We ran r²SCAN on PrZn11 (#141) and found that its average net Bader charge per Pr atom is 1.45 e and its average net Bader charge per Zn atom is -0.13 e.
When YPt3B (#99) is calculated with r²SCAN, the Y-4d N(EF) per eV per Y atom is 0.19, the Pt-5d N(EF) per eV per Pt atom is 0.087 and the B-2p N(EF) per eV per B atom is 0.12.
We ran r²SCAN+U on La3TiO6 (#36) and found that its 5d-projected electron count per La site in the occupied bands is 1.2, its lanthanum 5d band centre (filled states only, valence band top at zero) is -5.14 eV, its 4f-projected electron count per La site in the occupied bands is 0.2, its lanthanum 4f band centre (filled states only, valence band top at zero) is -4.25 eV, its 3d-projected electron count per Ti site in the occupied bands is 2.2 and its titanium 3d band centre (filled states only, valence band top at zero) is -3.59 eV.
When C14H11ClN4O2S (#2) is calculated with r²SCAN+rVV10 shifted to the HSE06 gap, the real part of the refractive index at 589 nm with the electric field 35° off the a axis is 1.84, the n(589 nm) at 52° from c is 1.98 and the n(589 nm) at 24° from the b axis is 2.06.
We ran r²SCAN on Mn2TaAl (Fm-3m) and found that its log-log slope of magnetic moment versus volume is 1.61 and its hydrostatic bulk modulus is 115 GPa.
We ran r²SCAN on VCrPd (P4/nmm) and found that its D(EF) is 0.50 per eV per atom.
When Sc2RuGa (#123) is calculated with r²SCAN, the 3d-projected electron count per Sc site in the occupied bands is 1.8, the scandium 3d band centre (filled states only, Fermi level at zero) is -1.91 eV, the 4d-projected electron count per Ru site in the occupied bands is 7.5, the ruthenium 4d band centre (filled states only, Fermi level at zero) is -1.96 eV, the 4s-projected electron count per Ga site in the occupied bands is 1.2 and the gallium 4s band centre (filled states only, Fermi level at zero) is -6.73 eV.
When OsBr6F2 (#14) is calculated with r²SCAN+rVV10 shifted to the HSE06 gap, the n(589 nm) at 24° from c is 1.97, the refractive index n along [010] at λ = 589 nm is 2.83 and the real part of the refractive index at 589 nm with the electric field 42° off the a axis is 3.75.
We ran r²SCAN+U on FeIrO4 (#109) and found that its nearest-neighbour Ir–O distance is 1.93 Å and its nearest-neighbour Fe–O distance is 1.95 Å.
When RhGaAl (#107) is calculated with r²SCAN, the average net Bader charge per Rh atom is -1.76 e, the average net Bader charge per Ga atom is -0.08 e and the average net Bader charge per Al atom is 1.83 e.
We ran r²SCAN on Cd3SiO5 (#129) and found that its conduction-band effective mass is 0.29 m₀.
When C12H25NO13 (P1) is calculated with r²SCAN+rVV10, the nearest-neighbour H–O distance is 0.97 Å, the nearest-neighbour H–N distance is 1.02 Å, the nearest-neighbour C–H distance is 1.09 Å and the nearest-neighbour C–O distance is 1.24 Å.
We ran r²SCAN+rVV10 on Cs2MoO2S2 (#15) and found that its bulk modulus B is 19 GPa.
When Pt2AgIn2 (#127) is calculated with r²SCAN, the modulus of rigidity (G) is 34.1 GPa, the elastic modulus is 94.4 GPa, the Poisson's ratio σ is 0.38, the crystal density is 13 g/cc, the hydrostatic bulk modulus is 134 GPa and the universal elastic anisotropy (AU) is 2.5.
When Ba2NiReO6 (#225) is calculated with r²SCAN+U, the total DOS at the Fermi energy calculated with SOC is 0.32 per eV per atom.
We ran r²SCAN+rVV10 on Na2CrHf2Te6 (C2/m) and found that its ⟨V_Bader⟩(Na) is 9.9 Å3, its ⟨V_Bader⟩(Cr) is 13.5 Å3, its ⟨V_Bader⟩(Hf) is 15.0 Å3 and its ⟨V_Bader⟩(Te) is 43.3 Å3.
When Mg3Pt4Sn (I4/mmm) is calculated with r²SCAN, the Pt-5d N(EF) per eV per Pt atom is 0.21, the Sn-5s N(EF) per eV per Sn atom is 0.052 and the Sn-5p N(EF) per eV per Sn atom is 0.43.
When Ca2InN (#166) is calculated with r²SCAN, the wavelength at the reflectance minimum is 400 nm and the reflectivity at the dip wavelength is 30 %.
When Y3PdGa12 (#123) is calculated with r²SCAN, the CIE L* is 86, the CIELAB a* (+ red, − green) is 0.00, the color parameter b* is 0.00 and the CIELAB chroma is 0.00.
When ZrAg2Zn3 (#123) is calculated with r²SCAN, the small-sphere absorption in water over the 400–700 nm range is 23 μm²/μm³ and the small-sphere absorption in water over the 700–1350 nm range is 3.1 μm²/μm³.
We ran r²SCAN+rVV10 on YAuTe2 (#38) and found that its average net Bader charge per Y atom is 1.81 e, its average net Bader charge per Au atom is -0.46 e and its average net Bader charge per Te atom is -0.67 e.
We ran HSE06 on Ba4PoSe3 (#47) and found that its calculated Eg^dir is 2.33 eV, its calculated band-gap energy (incl. SOC) is 1.78 eV and its calculated minimum vertical band gap in the presence of SOC is 1.79 eV.
When AgCdScCl6 (#163) is calculated with r²SCAN+rVV10, the average net Bader charge per Ag atom is 0.68 e, the average net Bader charge per Cd atom is 1.23 e, the average net Bader charge per Sc atom is 2.02 e and the average net Bader charge per Cl atom is -0.65 e.
When MnPd5In4 (#123) is calculated with r²SCAN, the interband contribution to ε2 at 3 eV is 8.1 and the interband contribution to ε2 at 5 eV is 7.1.